- HF2⁻ attack on the Si-O bond of Si(OH)2-O in the Si(OH)2O(SiH2O)4 ring, a cluster model of SiO2, in water, 3 further explicit waters, etchant at 1 mol/L, associative path: ωB97M-V/SMD//B3LYP-D4 (remark: this method missed its lab check; rough, as its top isn't a saddle) gas-phase electronic term ΔE‡_gas of the Gibbs energy of activation at 25 °C -79.8 kJ/mol, implicit solvation contribution to the free energy barrier at 25 °C 53.8 kJ/mol, ZPE contribution to ΔG‡ at 25 °C 7.7 kJ/mol, finite-temperature enthalpy correction to the Gibbs free energy barrier (without ZPVE) at 25 °C 0.3 kJ/mol, activation entropy term −TΔS‡ at 25 °C 56.6 kJ/mol
- Si-C bond cleavage of the SiF3-CH2Cl cluster by the HF2⁻ anion in aqueous solution (pristine or plasma-exposed low-k film model), 3 further explicit waters, etchant at 1 mol/L, associative path: ωB97M-V/SMD//B3LYP-D4 (remark: this method missed its lab check) gas-phase electronic term ΔE‡_gas of the Gibbs energy of activation at 25 °C 165.5 kJ/mol, implicit solvation contribution to the free energy barrier at 25 °C -74.7 kJ/mol, ZPE contribution to ΔG‡ at 25 °C -9.1 kJ/mol, finite-temperature enthalpy correction to the Gibbs free energy barrier (without ZPVE) at 25 °C -2.1 kJ/mol, activation entropy term −TΔS‡ at 25 °C 6.2 kJ/mol
- aqueous etching reaction in which HF acts with H3PO4 to split the Si–N bond of Si(OH)3-NHSi(OH)3 (a model cluster for Si3N4), 3 further explicit waters, etchant at 1 mol/L, its parts already together, associative path: ωB97M-V/SMD//B3LYP-D4 (remark: this method missed its lab check; rough, as its top isn't a saddle; ωB97M-V's Si-N barriers are far below those from measured etch rates) gas-phase electronic term ΔE‡_gas of the Gibbs energy of activation at 25 °C -50.6 kJ/mol, implicit solvation contribution to the free energy barrier at 25 °C -6.1 kJ/mol, ZPE contribution to ΔG‡ at 25 °C 21.0 kJ/mol, finite-temperature enthalpy correction to the Gibbs free energy barrier (without ZPVE) at 25 °C -5.4 kJ/mol, activation entropy term −TΔS‡ at 25 °C 68.7 kJ/mol
- the aqueous cleavage of the Ga-N bond of Ga(OH)F(H2O)-NHGa(OH)2(H2O) (a cluster model of GaN) by water, 3 further explicit waters, in pure water, hydrolysis: ωB97M-V/SMD//B3LYP-D4 (remark: this method missed its lab check; the metal has fewer neighbors than in many solids, so may react far more easily than its film; the metal may hold too few waters; ωB97M-V's barriers on metals are below measured ones; forms with a further bridge, which can be much lower, were left out) gas-phase electronic term ΔE‡_gas of the Gibbs energy of activation at 25 °C 70.7 kJ/mol, implicit solvation contribution to the free energy barrier at 25 °C -12.3 kJ/mol, ZPE contribution to ΔG‡ at 25 °C -6.1 kJ/mol, finite-temperature enthalpy correction to the Gibbs free energy barrier (without ZPVE) at 25 °C -1.4 kJ/mol, activation entropy term −TΔS‡ at 25 °C 2.6 kJ/mol
- aqueous Al–P oxidation reaction between H2O2 and the Al(OH)2(H2O)–PH2 molecular cluster model of AlP, 3 further explicit waters, etchant at 1 mol/L, multistep oxidation: ωB97M-V/SMD//B3LYP-D4 (remark: this method missed its lab check; B3LYP-D4 and ωB97M-V disagree, so the saddle may be misplaced; probably too high, as this functional overestimates saddles with a long O-O bond; the metal has fewer neighbors than in many solids, so may react far more easily than its film; the metal may hold too few waters; ωB97M-V's barriers on metals are below measured ones) gas-phase electronic term ΔE‡_gas of the Gibbs energy of activation at 25 °C 36.4 kJ/mol, implicit solvation contribution to the free energy barrier at 25 °C 41.0 kJ/mol, ZPE contribution to ΔG‡ at 25 °C -3.2 kJ/mol, finite-temperature enthalpy correction to the Gibbs free energy barrier (without ZPVE) at 25 °C -3.3 kJ/mol, activation entropy term −TΔS‡ at 25 °C 6.5 kJ/mol
- aqueous cleavage of the W-O bond of WO2(OH)-OWO2OH (a cluster model of WO3) by oxalic acid, 3 further explicit waters, etchant at 1 mol/L, a path on which the metal first binds the new group: ωB97M-V/SMD//B3LYP-D4 (remark: this method missed its lab check; the metal has fewer neighbors than in many solids, so may react far more easily than its film; the metal may hold too few waters; ωB97M-V's barriers on metals are below measured ones; forms with a further bridge, which can be much lower, were left out) gas-phase electronic term ΔE‡_gas of the Gibbs energy of activation at 25 °C 37.8 kJ/mol, implicit solvation contribution to the free energy barrier at 25 °C 1.8 kJ/mol, ZPE contribution to ΔG‡ at 25 °C -1.8 kJ/mol, finite-temperature enthalpy correction to the Gibbs free energy barrier (without ZPVE) at 25 °C -0.3 kJ/mol, activation entropy term −TΔS‡ at 25 °C -0.5 kJ/mol
- reaction of AlF2(H2O)–NHAl(OH)2(H2O) (model compound for AlN) with HF and the H3O⁺ ion that cleaves the Al–N linkage in water, 3 further explicit waters, etchant at 1 mol/L, its parts already together, a path on which the metal first binds the new group: ωB97M-V/SMD//B3LYP-D4 (remark: this method missed its lab check; the metal has fewer neighbors than in many solids, so may react far more easily than its film; the metal may hold too few waters; ωB97M-V's barriers on metals are below measured ones; forms with a further bridge, which can be much lower, were left out) gas-phase electronic term ΔE‡_gas of the Gibbs energy of activation at 25 °C 117.0 kJ/mol, implicit solvation contribution to the free energy barrier at 25 °C -48.6 kJ/mol, ZPE contribution to ΔG‡ at 25 °C -12.1 kJ/mol, finite-temperature enthalpy correction to the Gibbs free energy barrier (without ZPVE) at 25 °C 5.0 kJ/mol, activation entropy term −TΔS‡ at 25 °C -12.4 kJ/mol
- aqueous Si-Si bond cleavage of SiHF-Si by water with NH3 assisting, ten-atom silicon cage capped with H, edge site, as on the (100) face (cluster model), 3 further explicit waters, etchant at 1 mol/L, associative path: ωB97M-V/SMD//B3LYP-D4 (remark: this method missed its lab check) gas-phase electronic term ΔE‡_gas of the Gibbs energy of activation at 25 °C -25.4 kJ/mol, implicit solvation contribution to the free energy barrier at 25 °C -8.6 kJ/mol, ZPE contribution to ΔG‡ at 25 °C 2.7 kJ/mol, finite-temperature enthalpy correction to the Gibbs free energy barrier (without ZPVE) at 25 °C -1.0 kJ/mol, activation entropy term −TΔS‡ at 25 °C 58.9 kJ/mol
- oxidation of the silicon model compound Si(SiH3)3–H at the Si–H bond with HO2⁻ in water, 2 further explicit waters, etchant at 1 mol/L, multistep oxidation: ωB97M-V/SMD//B3LYP-D4 (remark: this method missed its lab check; probably too high, as this functional overestimates saddles with a long O-O bond) gas-phase electronic term ΔE‡_gas of the Gibbs energy of activation at 25 °C -57.7 kJ/mol, implicit solvation contribution to the free energy barrier at 25 °C 101.9 kJ/mol, ZPE contribution to ΔG‡ at 25 °C 1.7 kJ/mol, finite-temperature enthalpy correction to the Gibbs free energy barrier (without ZPVE) at 25 °C -0.3 kJ/mol, activation entropy term −TΔS‡ at 25 °C 52.9 kJ/mol
- Sn-O bond breaking in Sn(OH)3-OIn(OH)2(H2O) by aqueous H3PO4, as a cluster model of an oxide of In, Ga, Zn or Sn (IGZO, ITO and the like), 3 further explicit waters, etchant at 1 mol/L, a path on which the metal first binds the new group: ωB97M-V/SMD//B3LYP-D4 (remark: this method missed its lab check; the metal has fewer neighbors than in many solids, so may react far more easily than its film; the metal may hold too few waters; ωB97M-V's barriers on metals are below measured ones; forms with a further bridge, which can be much lower, were left out) gas-phase electronic term ΔE‡_gas of the Gibbs energy of activation at 25 °C 98.2 kJ/mol, implicit solvation contribution to the free energy barrier at 25 °C -38.9 kJ/mol, ZPE contribution to ΔG‡ at 25 °C 0.5 kJ/mol, finite-temperature enthalpy correction to the Gibbs free energy barrier (without ZPVE) at 25 °C -3.2 kJ/mol, activation entropy term −TΔS‡ at 25 °C 6.3 kJ/mol
- the aqueous oxidation of the Ge-Ge bond of Ge(OH)3-GeH3 (a cluster model of germanium) by H2O2 with NH3, 3 further explicit waters, etchant at 1 mol/L, its parts already together, multistep oxidation: ωB97M-V/SMD//B3LYP-D4 (remark: this method missed its lab check; probably too high, as this functional overestimates saddles with a long O-O bond; ωB97M-V's barriers for Ge and SiGe are far above those from measured etch rates) gas-phase electronic term ΔE‡_gas of the Gibbs energy of activation at 25 °C 7.2 kJ/mol, implicit solvation contribution to the free energy barrier at 25 °C 26.3 kJ/mol, ZPE contribution to ΔG‡ at 25 °C 10.4 kJ/mol, finite-temperature enthalpy correction to the Gibbs free energy barrier (without ZPVE) at 25 °C -3.1 kJ/mol, activation entropy term −TΔS‡ at 25 °C 64.2 kJ/mol
- breaking of the Sn–O bond in the SnO2 model compound Sn(OH)3-OSn(OH)3 by the HO2⁻ ion (its O–O bond remaining unbroken) under aqueous conditions, 3 further explicit waters, etchant at 1 mol/L, a path on which the metal first binds the new group: ωB97M-V/SMD//B3LYP-D4 (remark: this method missed its lab check; rough, as its top isn't a saddle; the metal has fewer neighbors than in many solids, so may react far more easily than its film; the metal may hold too few waters; ωB97M-V's barriers on metals are below measured ones; forms with a further bridge, which can be much lower, were left out) gas-phase electronic term ΔE‡_gas of the Gibbs energy of activation at 25 °C 53.1 kJ/mol, implicit solvation contribution to the free energy barrier at 25 °C -6.8 kJ/mol, ZPE contribution to ΔG‡ at 25 °C -1.8 kJ/mol, finite-temperature enthalpy correction to the Gibbs free energy barrier (without ZPVE) at 25 °C -0.5 kJ/mol, activation entropy term −TΔS‡ at 25 °C 0.8 kJ/mol
- H3PO4-aided aqueous reaction of water with the SiCN model cluster SiF3-N(CH3)2 that breaks the Si–N bond, 3 further explicit waters, etchant at 1 mol/L, associative path: ωB97M-V/SMD//B3LYP-D4 (remark: this method missed its lab check; rough, as its top isn't a saddle; ωB97M-V's Si-N barriers are far below those from measured etch rates) gas-phase electronic term ΔE‡_gas of the Gibbs energy of activation at 25 °C 46.2 kJ/mol, implicit solvation contribution to the free energy barrier at 25 °C 46.7 kJ/mol, ZPE contribution to ΔG‡ at 25 °C -20.3 kJ/mol, finite-temperature enthalpy correction to the Gibbs free energy barrier (without ZPVE) at 25 °C 6.4 kJ/mol, activation entropy term −TΔS‡ at 25 °C -16.6 kJ/mol
- the aqueous cleavage of the Ge-Cl bond of Ge(OH)3-Cl by HCl, 3 further explicit waters, etchant at 1 mol/L, its parts already together, associative path: ωB97M-V/SMD//B3LYP-D4 (remark: this method missed its lab check) gas-phase electronic term ΔE‡_gas of the Gibbs energy of activation at 25 °C -123.0 kJ/mol, implicit solvation contribution to the free energy barrier at 25 °C 83.6 kJ/mol, ZPE contribution to ΔG‡ at 25 °C 12.6 kJ/mol, finite-temperature enthalpy correction to the Gibbs free energy barrier (without ZPVE) at 25 °C 0.6 kJ/mol, activation entropy term −TΔS‡ at 25 °C 51.4 kJ/mol
- wet-etch reaction in which HF in water breaks the Si-Si bond of silicon modeled as a SiF3-Si(OH)3 cluster, 3 further explicit waters, etchant at 1 mol/L, associative path: ωB97M-V/SMD//B3LYP-D4 (remark: this method missed its lab check) gas-phase electronic term ΔE‡_gas of the Gibbs energy of activation at 25 °C 122.6 kJ/mol, implicit solvation contribution to the free energy barrier at 25 °C -42.9 kJ/mol, ZPE contribution to ΔG‡ at 25 °C -1.6 kJ/mol, finite-temperature enthalpy correction to the Gibbs free energy barrier (without ZPVE) at 25 °C -1.2 kJ/mol, activation entropy term −TΔS‡ at 25 °C 1.7 kJ/mol
- Ge-Si oxidation reaction of Ge(SiH3)(OH)F-SiH3 (a molecular model of SiGe) with aqueous peroxyacetic acid, 3 further explicit waters, etchant at 1 mol/L, multistep oxidation: ωB97M-V/SMD//B3LYP-D4 (remark: this method missed its lab check; ωB97M-V's barriers for Ge and SiGe are far above those from measured etch rates) gas-phase electronic term ΔE‡_gas of the Gibbs energy of activation at 25 °C 1.2 kJ/mol, implicit solvation contribution to the free energy barrier at 25 °C 6.0 kJ/mol, ZPE contribution to ΔG‡ at 25 °C 5.3 kJ/mol, finite-temperature enthalpy correction to the Gibbs free energy barrier (without ZPVE) at 25 °C -1.4 kJ/mol, activation entropy term −TΔS‡ at 25 °C 57.5 kJ/mol